First-principles data

compound	case	theory	remark	energy to detach one atom as an isolated adatom [eV]
a 3-atom Pt cluster on Si(111), with one CH3 on each top Si atom	lowest form found, unreacted with the surface	rev-vdW-DF2	the same calculation in r2SCAN+rVV10 missed its lab check; may include a change of the surface itself; includes the cost of undoing the adatoms' reaction with the surface; includes a change of depth between the clusters; includes a reaction with the surface; rests on an intact structure that is metastable against reacting with the surface	0.96